Q: What does DFT (r2SCAN) give for an α-In2Se3-type monolayer of In2SeTe2 (Te-In-Se-In-Te from the bottom) (uniform polarization reversal at fixed lattice) (remark: not checked against measurements)?
A: The switching energy barrier is 99.80 meV per 5-atom cell.

Q: What does RPBE//rev-vdW-DF2 give for the reaction Si2H6* → SiH3SiH2* + H* on Ni/Si-terminated NiSi(111) precovered with 1.7 CH2CHCH2 per nm² (1.16 nm² cell) (remark: it binds differently on the clean surface; the clean surface's value is doubtful)?
A: The ΔE$_{TS}$ relative to the clean surface (gas-phase reference for both) is 0.12 eV.

Task: estimate the RPBE on r²SCAN geometries result for iridium incorporated on the nitrogen sublattice (Ir$_\text{N}$) in divanadium nitride (V$_2$N) (P$\bar{3}$1m) (the lowest of the inequivalent sites, rich limits set by the pure elements or spontaneous vacancies, ignoring other compounds) (remark: not checked against measurements).
Answer: heat of solution of bulk iridium at the V-rich limit 2.97 eV and heat of solution of bulk iridium at the N-rich limit 5.51 eV

Task: estimate the DFT (r2SCAN) result for the nitrogen-hydrogen pair (N$_\text{i}$–H$_\text{i}$) in wurtzite gallium nitride (net spin 1 μB at charge +1 and 0 μB at charge 0) (remark: from an extrapolated curve; such barriers missed their lab check, and real ones can be far lower).
Answer: E$_b$,p (classical, CC diagram, q = 0 before capture) 0.03 eV

Task: estimate the DFT (r2SCAN) result for a regular Ga-O bond near the interface of Al$_2$O$_3$ on GaN(0001) (0.1 Å into the amorphous Al2O3 from interface 1, the Ga face, (0001), of GaN against Al2O3, total charge 0, reaction: among the atoms of Ga-O + HF, a step that breaks Ga-O, Al-F, O-H and Al-F and forms Ga-F, O-H, O-Al and O-Al) (remark: one path at one site in one model; a more direct path may be much lower; not checked against measurements).
Answer: E$_a$,fwd 2.01 eV and E$_a$,rev 0.69 eV

Q: What does DD-PBE0 + transition-state theory with r²SCAN prefactors give for amorphous indium tungsten zinc oxide (In:W:Zn = 3:1:2 in atomic ratio) with interstitial hydrogen (mean over samples) (remark: a learned potential made the glass; the activation energy is too high, to judge by measurements on In-Ga-Zn oxides)?
A: The base-10 logarithm of the defect diffusivity in cm²/s at 100 °C in the +1 charge state is -17.8, the base-10 logarithm of the defect diffusivity in cm²/s at 200 °C in the +1 charge state is -14.4, the base-10 logarithm of the defect diffusivity in cm²/s at 300 °C in the +1 charge state is -12.2 and the base-10 logarithm of the defect diffusivity in cm²/s at 400 °C in the +1 charge state is -10.6.

Task: estimate the DFT (PBEsol) result for RP-phase Sr$_4$Zr$_3$O$_{10}$ ((001) film at 0% biaxial strain, space group P21/c, the ideal Ruddlesden-Popper cell's axes a ≤ b, single domain at 0 K and fixed strain) (remark: not checked against measurements; the Ruddlesden-Popper cell can't hold tilts that may lower it).
Answer: smallest principal component of the static permittivity tensor 22.2, second-largest principal static dielectric constant 31.2 and largest principal zero-frequency dielectric constant 37.4

Task: estimate the PBEsol on HSE06 geometries result for the nitrogen-gallium pair (N$_\text{O}$–Ga$_\text{In}$) in bixbyite indium oxide (Ia$\bar{3}$) (charge +3, spin 1, on the In site with 6 O at a mean 2.19 Å, about C1 symmetry, nucleus: O with 1 Ga at 1.97 Å and 3 In at 2.19 to 2.24 Å, 2.99 Å from the atom with the most spin) (remark: the ground state is unsure).
Answer: ¹⁷O isotropic hyperfine coupling constant -3.78 MHz, anisotropic ¹⁷O hyperfine coupling constant b (A∥ = a + 2b) -2.80 MHz, ¹⁷O quadrupole coupling constant -2.16 MHz and atomic spin population (Voronoi partitioning) 0.035 electrons

Task: estimate the HSE06 on r²SCAN geometries result for a Zn atom (neighbours O at 1.97, 1.99, 2.05, 2.09 and 2.43 Å; nearest metal In at 2.91 Å; 3.1 Å from the defect) at an O vacancy (charge +2; the missing O was bonded to 2 In and 1 Zn; nearest metals Zn at 1.5 Å, In at 2.1 Å, Zn at 2.7 Å, In at 2.9 Å and Zn at 3.1 Å) in amorphous ternary oxide containing indium and zinc in a mole ratio of 2 to 1 (remark: such values missed their lab check; a learned potential made the glass; the sign means little, as η is near 1).
Answer: ⁶⁷Zn quadrupole coupling constant (C_Q) -15.9 MHz and electric-field-gradient (EFG) asymmetry η 0.92

Task: estimate the ωB97M-V//ωB97X-D3(BJ) result for the gas-phase oxidative addition Rh(C$_2$H$_4$)$_2$(acac) + HBr → RhH(C$_2$H$_4$)$_2$(acac)Br (acac: acetylacetonate).
Answer: Eckart tunnelling factor κ at 100 °C for the highest TS 1.2, Eckart tunnelling factor κ at 200 °C for the highest TS 1.1, Eckart tunnelling factor κ at 300 °C for the highest TS 1.1 and Eckart tunnelling factor κ at 400 °C for the highest TS 1

Q: What does DFT (PBEsol) give for a single Rh adatom at a B step (with a triangular microfacet), with In in every second site of its edge, of Rh(111) (remark: the same calculation in r2SCAN+rVV10 missed its lab check on barriers; the adatom is metastable, as it's lower once it enters or rearranges the surface; the added element's arrangement is assumed)?
A: The Schwoebel barrier for exchange at the step edge (descent saddle less terrace saddle) is 0.058 eV.

Q: What does r²SCAN+rVV10 on rescaled r²SCAN geometries give for S trapped at a vacancy of Ti in TiSi (Pnma) (S next to 1 Si and 4 Ti, host Si displaced off the lattice sites, including the vacancy's formation, S taken from S2 gas, removed Ti referred to the pure element) (remark: not checked against measurements)?
A: The heat of solution without zero-point correction is 2.64 eV and the dissolution energy with r2SCAN zero-point correction is 2.67 eV.

Task: estimate the DFT (r2SCAN) result for substitutional hafnium (Hf_In) near the interface in an amorphous HfO$_2$-on-In$_2$O$_3$ stack, both layers amorphous (1.2 Å into the amorphous In2O3 from interface 1, at a site bonded to 5 O, Fermi level at the VBM of amorphous In2O3, against hcp Hf and tetragonal In) (remark: one site in one model; not checked against measurements).
Answer: defect formation energy in charge state +1 -6.85 eV

Q: What does ωB97X-D3(BJ) give for the first-order saddle point on the gas-phase protolysis pathway from WCl$_5$I + HI to WCl$_4$I$_2$ + HCl (singlet path)?
A: The absolute value of the imaginary frequency is 701 cm-1 and the Hirshfeld group charge Q of the atoms originating from the first reactant is -0.16 e.

Task: estimate the PBE0-D3(BJ)/SMD//B3LYP-D4 result for Ge–Si bond cleavage in Ge(SiH$_3$)$_2$(OH)-SiH$_3$ (a cluster model of SiGe) by HF together with H$_3$O⁺ in aqueous solution (3 further explicit waters, etchant at 1 mol/L, its parts already together, direct path with no adduct) (remark: this method missed its lab check).
Answer: Gibbs energy change ΔG for forming the prereaction complex from the separated reactants at 25 °C 5.7 kJ/mol, G$_{rel}$ of the TS (Ge–F formation + Ge–Si scission + 2 H transfers, 25 °C, zero at isolated reactants) 163.5 kJ/mol and Gibbs free energy change from the separated reactants to the product complex at 25 °C 5.6 kJ/mol

Q: What does rev-vdW-DF2 give for Si$_2$H$_6$ on CoSi(100) with mixed Co/Si termination and an iPr-amd precoverage of 1.3 per nm² (1.56 nm² cell, iPr-amd: N,N'-diisopropylacetamidinate) (remark: this method missed its lab check on clean surfaces; it may split as it lands)?
A: The E$_{ads}$ (negative if bound) is -2.23 eV.

Q: What does PBEsol ΔSCF on r²SCAN+rVV10 geometries give for a Mg atom (in C10H8Mg; bonded to 7 C, and to 3 Ta of the surface) of reacted MgCp2 (split into C10H8Mg (on Ta) and 2 × H (on Ta)) on bare Ta(110) slab (coverage 0.81 per nm²) (remark: its lab check passed, but had no case like this; its calibration, in a metal, may not carry over; other products may be lower)?
A: The Mg 2p3/2 BE (vs. E$_F$, one-point calibration to experiment) is 50.26 eV.

Q: What does RPBE-D3//r²SCAN+rVV10 give for trisilylamine adsorbed on fluorinated rutile SnO2(110), with 4.7 terminal F and 4.7 bridging F per nm² (coverage 0.78 per nm², intact) (remark: not checked against measurements; the gap nearly closes, so it's sensitive to the cell and method; depends on the slab's thickness; at best metastable, as a reacted form is lower in r2SCAN+rVV10)?
A: The adsorption energy E$_{ads}$ (negative = exothermic) is -0.62 eV.

Task: estimate the harmonic transition-state theory on rev-vdW-DF2 result for adsorbed Si$_3$H$_8$ reacting with adsorbed I to give adsorbed SiH$_3$SiH$_2$SiH$_2$ plus adsorbed HI on the Si-terminated (10$\bar{1}$2) surface of TaSi$_2$ precovered with 6.5 I per nm² (1.53 nm² cell) (remark: this method missed its lab check on clean surfaces' barriers; the surface itself rearranges; an adsorbed state may be short-lived; it may split as it lands; the barrier may be too high, as the path starts above the reactants' lowest state; the layer rearranges into a higher form than its reference, and a lower one may exist; the search may have missed a lower arrangement of the layer; a lower path, on which other bonds change too, may exist).
Answer: log10(k$_f$/s⁻¹) at 200 °C, per site at unit coverages -11.4, log10(k$_f$/s⁻¹) at 300 °C, per site at unit coverages -7.5 and log10(k$_f$/s⁻¹) at 400 °C, per site at unit coverages -4.7

Task: estimate the DFT (r2SCAN) result for a Zn atom (bonded to 4 O; 2.57 Å from the defect) at interstitial H (charge +1; as a hydroxyl; nearest metals Zn at 2.4 Å, Ga at 2.4 Å, Zn at 2.6 Å, In at 2.7 Å and Ga at 2.8 Å) in amorphous In-Ga-Zn oxide (In:Ga:Zn = 1:1:4) (remark: not checked against measurements; a learned potential made the glass; includes a lasting rearrangement of the glass; without the cell's charged background, about 0.2 eV higher per unit of positive charge; with the core hole its sign may differ).
Answer: ΔE$_B$(Zn 1s, initial state) with respect to the pristine-film Zn average 0.70 eV and Zn 1s binding energy shift in the initial-state approximation, relative to the same atom without the defect 0.30 eV

Q: What does rev-vdW-DF2 give for a bilayer of GaSe-type GaInS2 (S-In-Ga-S from the bottom) on GaSe-type GaInS2 (S-Ga-In-S from the bottom) sliding from AbbA BccB to AbbA CaaC stacking (sites lettered from the bottom, anions in capitals) (remark: not checked against measurements)?
A: The lattice const. (fixed to the 1L value) is 3.734 angstrom, the change in the electrostatic potential discontinuity, top-side minus bottom-side vacuum is 7.6 mV, the switchable 2D polarisation (half the magnitude of the change in vertical dipole per unit area) is 0.034 pC/m, the maximum interfacial shear stress between the sliding layers is 292 MPa, the monolayer 2D elastic constant C11 is 68.9 N/m and the monolayer 2D elastic constant C12 is 17.7 N/m.

Q: What does PBEsol ΔSCF on r²SCAN+rVV10 geometries give for a surface Hf atom (bonded to 6 O, and to O of the adsorbate; 3.3 Å below the adsorbate-free surface's top heavy atom; one of 2 alike) beside intact adsorbed Ti(OMe)4 on amorphous HfO2 with 6.7 OH per nm² (coverage 0.84 per nm²) (remark: its lab check passed, but had no case like this; one small patch, and a learned potential made the glass; its calibration, in a metal, may not carry over; a bond of the surface opens; less sure for a transition metal in a compound)?
A: The Hf 4f7/2 core ionization energy (relative to the vacuum level of the surface with no adsorbate, calibrated using one experimental peak) is 20.15 eV.

Q: What does HSE06 on r²SCAN geometries give for an O atom (bonded to 3 Ga; 2.81 Å from the defect) at an O vacancy holding one H (charge +1; as H on metal; the missing O was bonded to 3 Ga; nearest metals Ga at 1.7 Å, Ga at 2.1 Å, Ga at 2.2 Å, Ga at 3.4 Å and Ga at 3.6 Å) in amorphous ternary oxide containing indium and gallium in a mole ratio of 1 to 5 (remark: such values missed their lab check; a learned potential made the glass; the structure isn't a minimum in HSE06)?
A: The nuclear quadrupole coupling constant C_Q of ¹⁷O is 7.13 MHz.

Q: What does hybrid DFT (HSE06) give for zirconium incorporated on the aluminum sublattice (Zr$_\text{Al}$) in sapphire (alumina) (net spin 1 μB at charge 0 and 2 μB at charge -1) (remark: such values missed their lab check)?
A: The emission FWHM at 0 K for hole capture in charge state -1 is 0.69 eV.

Task: estimate the rev-vdW-DF2 result for the reaction Hf(CH3O)(MeCp)(CH3)* → Hf(MeCp)(CH3)* + CH3O* on Si-terminated HfSi(210) (axes b < c < a) (remark: this method puts whole depositions too far uphill).
Answer: surface reaction energy ΔE, each adsorbate in its own cell 0.60 eV

Task: estimate the RPBE on r²SCAN geometries result for interstitially incorporated Re in amorphous Ni$_{60}$Nb$_{40}$ (relaxed from the largest voids, mean over sites) (remark: not checked against measurements; a learned potential made the glass).
Answer: solution energy with respect to elemental bulk Re 0.53 eV and insertion energy at the transition state of the easiest hop, with respect to bulk Re 2.07 eV

Q: What does DFT (r2SCAN) give for the Mn-for-Si substitution at the CoSi$_2$(111)/3C-SiC(111) coincidence-lattice interface with Si/Si terminations (one solute atom per 1.10 nm², matched at 9:13 surface cells, rotated by 13.9°, SiC strained by 1.5% and 1.5%) (remark: not checked against measurements; an idealized interface, with no sites tried inside the SiC)?
A: The free-surface segregation energy from a substitutional site in bulk CoSi$_2$ (negative if bound), solute on the CoSi$_2$ fracture surface is -0.77 eV.

Q: What does r²SCAN+rVV10 give for the etch reaction 1/2 Y2O3(s) + 3 Hdmae(g) → Y(dmae)3(g) + 1.5 H2O(g) (dmae = 2-dimethylaminoethoxide) of Y$_2$O$_3$ in its bulk form (Ia-3)?
A: The overall reaction energy, normalized per atom removed is 1.05 eV.

Task: estimate the binary-encounter-Bethe (BEB) theory on G0W0 levels//ωB97X-D3(BJ) result for gaseous TaH4 (name: tantalum tetrahydride) (remark: not checked against measurements).
Answer: total EI cross section (50 eV) 7.63 Å², total EI cross section (70 eV) 7.64 Å², total EI cross section (100 eV) 7.14 Å², total EI cross section (200 eV) 5.39 Å², total EI cross section (500 eV) 3.06 Å² and total EI cross section (1000 eV) 1.83 Å²

Task: estimate the DFT (r2SCAN) result for O-doped wurtzite AlN with O on 6.25% of anion sites and charge-compensating vacancies on 2.08% of cation sites ((0001) film at 0% biaxial strain, Al47N45O3 cell, lowest unconstrained path found for polarization reversal in 48 formula units) (remark: not checked against measurements).
Answer: ferroelectric switching energy barrier 80.5 meV per formula unit

Q: What does HSE06 on r²SCAN geometries give for a Zn atom (bonded to 4 O; to 5 O without the defect; 2.27 Å from the defect) at an O vacancy holding one H (charge +1; as H on metal; the missing O was bonded to 2 Ga and 2 Zn; nearest metals Zn at 1.7 Å, Ga at 1.9 Å, Ga at 2.3 Å, Zn at 2.4 Å and Ga at 3.4 Å) in amorphous In-Ga-Zn oxide (In:Ga:Zn = 1:3:2) (remark: such values missed their lab check; a learned potential made the glass)?
A: The ⁶⁷Zn quadrupole coupling constant (C_Q) is -16.1 MHz.

Task: estimate the hybrid DFT (HSE06) result for V_O + S near the interface of a-HfO$_2$ on a-InGaZn$_4$O$_7$ (0.2 Å into the amorphous HfO2 from interface 1) (remark: one site in one model; the passivant doesn't stay bonded at the defect; its depth differs with its charge).
Answer: total spin magnetisation in charge state +6 0.00 μ_B, minimum bond length at the S atom (S–O bond), charge state +6 1.512 angstrom and IAO atomic charge of S for the defect in charge state +6 1.66 e